First-principles data

We ran HSE06 on tetragonal Tl2PdBr2Cl4(100) surface (space group I4/mmm) (10.4 Å thick) and found that its surface energy σ is 0.07 J m-2. We ran r2SCAN on orthorhombic TiCaO3(001) surface (10.7 Å thick) and found that its surface energy σ is 1.16 J m-2. We ran HSE06 on trigonal TiLiRb2Cl6(10-10) surface (space group P-3m1) (12.1 Å thick) and found that its surface energy σ is 0.09 J m-2. We ran vdW-DF3-opt2 on the (100) surface of ScCoBN (space group P4/nmm) (9.9 Å film) (remark: doubtful: it includes the strain energy of another functional's geometry) and found that its surface energy σ is 2.69 J m-2. We ran MACE-MPA-0 (machine-learned potential) on tetragonal Ir2SrSi2(100) surface (space group P4/nmm) (4.1 Å thick) and found that its surface energy σ is 1.26 J m-2. When the (11-20) surface of CsMnBiCl6 (space group P312) (6.8 Å film) is calculated with MACE-MPA-0 (machine-learned potential), the surface energy σ is 0.10 J m-2. We ran SevenNet-0 (machine-learned potential) on orthorhombic AuCaSr2(010) surface (space group Pnma) (10.3 Å thick) and found that its surface energy σ is 0.16 J m-2. When the (110) surface of CoNiCu3Al5 (space group P4mm) (8.2 Å film) is calculated with r2SCAN, the surface energy σ is 1.48 J m-2. We ran PBEsol on monoclinic WZrBaN4(100) surface (space group P21/m) (10.9 Å thick) and found that its surface energy σ is 0.98 J m-2. We ran vdW-DF on hexagonal InPdTi(10-10) surface (space group P-62m) (4.4 Å thick) (remark: doubtful: it includes the strain energy of another functional's geometry) and found that its surface energy σ is 0.99 J m-2. When hexagonal CdCaPH(11-20) surface (space group P63mc) (8.4 Å thick) is calculated with PBEsol, the surface energy σ is 0.76 J m-2. When orthorhombic Ag3BrI2(100) surface (space group Imm2) (11.3 Å thick) is calculated with PBEsol, the surface energy σ is 0.10 J m-2. We ran HSE12s on the (110) surface of Ti3Rh2Pd (space group P4/mmm) (8.2 Å film) (remark: doubtful: it includes the strain energy of another functional's geometry) and found that its surface energy σ is 1.84 J m-2. We ran HSE06 on monoclinic Mo3ZrC2N2(010) surface (space group C2/m) (7.4 Å thick) (remark: doubtful: it includes the strain energy of another functional's geometry) and found that its surface energy σ is 2.73 J m-2. We ran r2SCAN+SOC on orthorhombic Au3Zr(100) surface (space group Pmmn) (12.0 Å thick) (remark: doubtful: it includes the strain energy of another functional's geometry) and found that its surface energy σ is 1.41 J m-2. When tetragonal CdGeN2(110) surface (space group I-42d) (5.2 Å thick) is calculated with r2SCAN, the surface energy σ is 1.64 J m-2. We ran MACE-MPA-0 (machine-learned potential) on monoclinic K2HOBr(100) surface (space group P21/m) (19.0 Å thick) and found that its surface energy σ is 0.23 J m-2. When the (110) surface of Ta3WMo2 (space group P4/mmm) (4.5 Å film) is calculated with r2SCAN+rVV10, the surface energy σ is 3.30 J m-2. We ran LAK on the (11-20) surface of Pb2SnS2Te (space group P-3m1) (8.5 Å film) (remark: doubtful: it includes the strain energy of another functional's geometry) and found that its surface energy σ is 0.05 J m-2. We ran r2SCAN on monoclinic AlCa2GeAs(010) surface (space group P21/m) (4.2 Å thick) and found that its surface energy σ is 0.90 J m-2. We ran r2SCAN+SOC on the (10-10) surface of Ca6AuSb2 (space group P-62m) (7.1 Å film) (remark: doubtful: it includes the strain energy of another functional's geometry) and found that its surface energy σ is 0.62 J m-2. When tetragonal Mn2WTa3(101) surface (space group P4/mmm) (11.7 Å thick) is calculated with r2SCAN+rVV10, the surface energy σ is 3.25 J m-2. When rhombohedral AlGa4N2P3(11-20) surface (space group R3m) (7.2 Å thick) is calculated with r2SCAN, the surface energy σ is 0.56 J m-2. We ran r2SCAN+SOC on tetragonal AuV8(110) surface (space group I4/mmm) (18.8 Å thick) (remark: doubtful: it includes the strain energy of another functional's geometry) and found that its surface energy σ is 3.22 J m-2. When cubic PtMn3(311) surface (space group Pm-3m) (5.4 Å thick) is calculated with PBEsol (remark: doubtful), the surface energy σ is 2.77 J m-2. When the (10-10) surface of La3Bi2Se (space group P-3m1) (15.7 Å film) is calculated with PBEsol, the surface energy σ is 1.25 J m-2. When tetragonal Al4Mo(101) surface (space group I4/m) (12.4 Å thick) is calculated with optB88-vdW (remark: doubtful: it includes the strain energy of another functional's geometry), the surface energy σ is 1.49 J m-2. We ran r2SCAN+D3(BJ) on tetragonal CuAu8(001) surface (space group I4/mmm) (5.9 Å thick) (remark: doubtful: it includes the strain energy of another functional's geometry) and found that its surface energy σ is 1.54 J m-2. When hexagonal Pd3Ca2Sb(10-10) surface (space group P63/mmc) (14.5 Å thick) is calculated with LDA (remark: doubtful: it includes the strain energy of another functional's geometry), the surface energy σ is 1.32 J m-2. We ran r2SCAN+rVV10 on tetragonal CrMo2W(110) surface (space group P4/mmm) (6.5 Å thick) and found that its surface energy σ is 3.58 J m-2. When rhombohedral ordered Hg0.25Zn0.75S0.75Se0.25(11-20) surface (space group R3m) (7.8 Å thick) is calculated with r2SCAN, the surface energy σ is 0.36 J m-2. When wurtzite MgS(11-20) surface (10.1 Å thick) is calculated with r2SCAN+D4 (remark: doubtful: it includes the strain energy of another functional's geometry), the surface energy σ is 0.73 J m-2.